DFT results

tetragonal HfBiSb in P4/nmm, 1 + 1 superlattice | vdW-DF | cell volume per atom: 27.9 Å³ per atom
monoclinic ordered PtGeTe0.5Se0.5 in P2_1, 2 + 2 superlattice | HSE06 | cell volume per atom: 19.4 Å³ per atom
orthorhombic Sc4BC in Imma, 1 + 1 superlattice | GGA-PBEsol | cell volume per atom: 18.3 Å³ per atom
orthorhombic NiPtGe4 in P2_12_12, 2 + 2 superlattice | r2SCAN+rVV10 | cell volume per atom: 16.4 Å³ per atom
trigonal CdZn2BiSb in P3m1, 3 + 3 superlattice | r²SCAN | cell volume per atom: 25.0 Å³ per atom
rhombohedral TaSeS in R3m, 1 + 1 superlattice | r2SCAN+D3(BJ) | cell volume per atom: 21.0 Å³ per atom
tetragonal In2BiAs in P-4m2 | r2SCAN+D3(BJ) | cell volume per atom: 32.6 Å³ per atom
tetragonal HfGaSn2 in I4/mmm | PET-OMAD-S (machine-learned potential) | cell volume per atom: 20.7 Å³ per atom